Simulation summary

According to HSE06@PBE, Hf4Zr2SiGeO16 [P-4m2] has a calculated band gap of 5.64 eV.
According to PET-OMat-S+D3(BJ) (machine-learned potential), ordered InSe0.75S0.25 [P3m1] has a shear modulus (Hill average) of 12.93 GPa, a Young's modulus (Hill average) of 33.44 GPa, an elastic constant C11 of 60.04 GPa, an elastic constant C12 of 20.18 GPa, an elastic constant C13 of 12.70 GPa and an elastic constant C33 of 38.81 GPa.
At the PBE level, GaAlO3 [R3m] (biaxially strained by +1.6% in the (11-20) plane, cell otherwise fixed) shows a mean electron effective mass of 0.27 electron masses.
At the PBE level, rhombohedral BiAlO3 [R3c] shows a calculated band gap of 2.71 eV.